Computed values

r²SCAN+rVV10 run on β-Si3N4(0001) with 6.0 NH2 and 6.0 NH per nm², reaction N-Hf(NMe2)3* + NH3 → N-Hf(NH2)(NMe2)2* + HNMe2 (co-reactant's ligand exchange; following N-H* + Hf(NMe2)4 → N-Hf(NMe2)3* + HNMe2; the grafted Hf is bonded to one NH and one NH2 of the surface), 1.50 nm² cell finished: TS distance between the H and N atoms that become bonded = 1.32 Å, TS distance between the Hf and N atoms that become bonded = 2.30 Å, d(N–H) at the TS (bond cleaved) = 1.28 Å, d(Hf–N) at the TS (bond cleaved) = 2.27 Å, lower bound on the magnitude of the imaginary frequency at the transition state = 1137 1/cm
r²SCAN+rVV10 run on α-cristobalite SiO2(101) surface with a single-silanol density of 4.9 nm⁻², reaction O-Zr(C5H5)(NMe2)2* → O-Zr(C5H5)(NMeCH2)* + HNMe2 (hydrogen transfer between ligands; following O-H* + ZrCp(NMe2)3 → O-Zr(C5H5)(NMe2)2* + HNMe2; the grafted Zr is bonded to one O of the surface), 1.63 nm² supercell finished: TS distance between the H and N atoms that become bonded = 1.33 Å, TS distance between the Zr and C atoms that become bonded = 2.44 Å, d(C–H) at the TS (bond cleaved) = 1.50 Å, d(Zr–N) at the TS (bond cleaved) = 2.19 Å, lower bound on the magnitude of the imaginary frequency at the transition state = 1420 1/cm